DFT results

hexagonal cadmium selenide (10-10) deposited on trigonal hafnium disulfide (0001) / r2SCAN+rVV10 with HSE06 band edges / valence-band edge of CdSe above that of HfS2 0.66 eV / conduction-band edge of CdSe above that of HfS2 0.27 eV
Zr3Si2 in contact with silicon(111), with S segregated at the interface / r2SCAN with HSE06 band edges (remark: this method failed its lab check) / Schottky barrier to the conduction band 0.33 eV / Schottky barrier to the valence band 0.78 eV
tetragonal lanthanum copper oxysulfide (101) deposited on tetragonal Ba4Sb2O(001) / r2SCAN+rVV10 with HSE06 band edges / valence-band edge of LaCuOS above that of Ba4Sb2O -1.32 eV / conduction-band edge of LaCuOS above that of Ba4Sb2O 0.58 eV
orthorhombic ruthenium diarsenide (101) deposited on stannite Cu2CdSnTe4(001) / r2SCAN+rVV10 with HSE06 band edges / valence-band edge of RuAs2 above that of Cu2CdSnTe4 -0.41 eV / conduction-band edge of RuAs2 above that of Cu2CdSnTe4 0.08 eV